Computed values

Formula	Space group	Case	experiment	Functional	Remark	γ_surf [J/m²]
CaC2-II	C2/c	(010) surface, 8.2 Å film	-	PBE	doubtful: it includes the strain energy of another functional's geometry	0.8
Na2CdSnS4 (sodium cadmium tin sulfide)	I-42m	(001) facet, slab thickness = 9.9 Å	-	PBE+D3(BJ)	doubtful: it includes the strain energy of another functional's geometry	0.9
CdHgZnTe3 (cadmium mercury zinc telluride)	Imm2	(010) facet, slab thickness = 4.5 Å	-	LDA	doubtful: it includes the strain energy of another functional's geometry	0.3
NbPdSi (niobium palladium silicide)	Pnma	(001) facet, slab thickness = 7.5 Å	-	PBE	-	2.2
delta-tungsten mononitride	P-6m2	(11-20) facet, slab thickness = 4.3 Å	-	PBE	-	1.9
ditantalum nitride	P-31m	(10-10) facet, slab thickness = 9.1 Å	-	CHGNet 0.3.0 (machine-learned potential)	-	1.6
cubic boron nitride	-	(110) facet, slab thickness = 7.6 Å	-	rSCAN	doubtful: it includes the strain energy of another functional's geometry	3.0
cadmium metal	I4/mmm	(100) facet, slab thickness = 13.4 Å	Cd (phase not stated): mean surface energy 0.675 J/m² (563 to 573 K)	r²SCAN+rVV10	doubtful: it includes the strain energy of another functional's geometry	0.7
MnP-type nickel germanide	-	(100) facet, slab thickness = 10.5 Å	-	LDA	-	2.2
6H-zinc sulphide	-	(10-10) facet, slab thickness = 7.7 Å	-	PBEsol	-	0.9
Al2PAs	R3m	(11-20) surface, 5.9 Å film	-	PET-OMat-S (machine-learned potential)	-	0.8
Ti2SiSn	Pmn21	(100) facet, slab thickness = 7.6 Å	-	PET-MAD-S 1.6 (machine-learned potential)	-	1.5
Al2Ru	Fm-3m	(110) surface, 4.1 Å film	-	PET-OMat-S (machine-learned potential)	-	1.3
Fe2CoNiB2	Fmm2	(110) surface, 7.1 Å film	-	r2SCAN	doubtful: it includes the strain energy of another functional's geometry	2.4
ε-FeSi-type nickel monosilicide	-	(001) facet, slab thickness = 4.5 Å	-	PBEsol	-	1.2
NaCl-type indium monoselenide	-	(110) facet, slab thickness = 4.2 Å	-	r2SCAN	doubtful: it includes the strain energy of another functional's geometry	0.3
GaAl2 intermetallic	C2/m	(100) facet, slab thickness = 7.0 Å	-	PET-OMAD-S (machine-learned potential)	-	0.7
Sc2GaAlN4	P4/mmm	(110) surface, 10.8 Å film	-	MACE-MPA-0 (machine-learned potential)	-	0.9
VNbN2 (vanadium niobium nitride)	P3m1	(11-20) facet, slab thickness = 6.2 Å	-	PBE	-	1.4
Cu2PdSn	P21/m	(010) surface, 8.8 Å film	-	PBEsol	-	1.1
AlCu intermetallic	P4/mmm	(110) facet, slab thickness = 9.8 Å	-	PBE	doubtful: it includes the strain energy of another functional's geometry	1.1
SiO2	P21	(100) surface, 13.1 Å film	SiO2 (amorphous): mean surface energy 0.26 J/m² (siloxane (Si-O-Si) surface)	MACE-MPA-0 (machine-learned potential)	-	1.7
α-bismuth	-	(10-11) facet, slab thickness = 11.3 Å	Bi (phase not stated): mean surface energy 0.5 J/m² (513 K)	PBE	-	0.3
Zr3Ga2 intermetallic	P4/mbm	(100) facet, slab thickness = 10.9 Å	-	PBE	doubtful: it includes the strain energy of another functional's geometry	2.0
Fe2NiNO	I4mm	(110) facet, slab thickness = 5.9 Å	-	LDA	doubtful: it includes the strain energy of another functional's geometry	1.5
tetragonal tungsten(VI) oxide	P4/ncc	(100) facet, slab thickness = 7.9 Å	-	r²SCAN+rVV10	-	1.1
scheelite-type yttrium orthovanadate	-	(001) facet, slab thickness = 11.3 Å	-	revPBE	doubtful: it includes the strain energy of another functional's geometry	0.5
Co2ZrSi2 (cobalt zirconium silicide)	I4/mmm	(100) facet, slab thickness = 3.7 Å	-	SevenNet-l3i5 (machine-learned potential)	-	2.2
Nb2CN	P3m1	(11-20) facet, slab thickness = 6.5 Å	-	PW91	doubtful: it includes the strain energy of another functional's geometry	1.5
rock-salt YS	Fm-3m	(001) surface, 16.6 Å film	-	PET-MAD-S 1.6 (machine-learned potential)	-	0.6
Ge3C	P-4m2	(100) facet, slab thickness = 9.1 Å	-	PBEsol	-	0.9
Hf3S4	C2/m	(001) surface, 5.6 Å film	-	PBE	doubtful: it includes the strain energy of another functional's geometry	0.4